Computed values

Within HSEsol, an indium-for-zinc substitution in Zn₂IrMg₂ [C2/c] (1 out of 12) is found to have a density of states within about 0.4 eV of the Fermi level of 0.283 states/eV per atom. A manganese-for-titanium substitution in In₂ZnTi [P4/mmm] (doped with 25% manganese) was studied in HSE (remark: doubtful: the cells may be in different spin or electronic states, so their differences needn't come from the stated change), where its density of states within about 0.4 eV of the Fermi level equals 0.293 states/eV per atom. Within DFT-LDA, a nickel-for-platinum substitution (next to 2 Pt, 4 Si, 4 Ti and 2 Zr) in Pt₂TiZrSi₂ [Pmc2₁] (1 out of 8) (remark: doubtful: the average over energy may be far from the value at the Fermi level itself, and can even change the other way) is found to have a density of states within about 0.4 eV of the Fermi level of 0.415 states/eV per atom. Within GGA-PBEsol, Co4Sb4Te3S [P1] (remark: doubtful: the average over energy may be far from the value at the Fermi level itself, and can even change the other way) is found to have a density of states within about 0.4 eV of the Fermi level of 0.364 states/eV per atom. Zr substituting for Hf in Al4Hf2NbC6 [R-3m] (1 in 8) was studied in GGA-PBEsol, where its density of states within about 0.4 eV of the Fermi level equals 0.189 states/eV per atom. Neutral antisite nickel on the platinum sublattice (next to 3 In, 4 La, 1 Ni and 3 Pt) in In₂NiPt₃La₂ [P3m1] (32 atoms/cell) was studied in optB88-vdW, where its density of states within about 0.4 eV of the Fermi level equals 0.543 states/eV per atom. A boron-for-carbon substitution (site 2 of 2) in Ti₄C₃O [Cmmm] (1 out of 12) was studied in r²SCAN, where its density of states within about 0.4 eV of the Fermi level equals 0.305 states/eV per atom. A potassium-for-strontium substitution (11-fold site) in Sn₄Sr₃Sb [I4/mcm] (1 out of 12) was studied in r2SCAN+SOC, where its density of states within about 0.4 eV of the Fermi level equals 0.475 states/eV per atom. Within optB86b-vdW, Au₂Nb [P6/mmm] is found to have a density of states within about 0.4 eV of the Fermi level of 0.386 states/eV per atom. Within r²SCAN, a neutral missing titanium atom (site 2 of 3) in Ta₄Ti₃SiC₄ [P3m1] (48 atoms/cell) is found to have a density of states within about 0.4 eV of the Fermi level of 0.454 states/eV per atom. Within v2-sregTM, a neutral Ta vacancy in TaPd9Ga2 [P4/mmm] (48-atom cell) (remark: doubtful) is found to have a density of states within about 0.4 eV of the Fermi level of 0.612 states/eV per atom. MoNbCN [P6̄m2] was studied in r²SCAN, where its density of states within about 0.4 eV of the Fermi level equals 0.353 states/eV per atom.